{"compound": "monoclinic Rb5S2Cl", "space_group": "No. 14", "method": "DD-RSH-CAM with spin-orbit coupling", "calculated minimum direct energy gap less the fundamental gap with the dielectric-dependent range-separated hybrid DD-RSH-CAM [eV]": 0.02}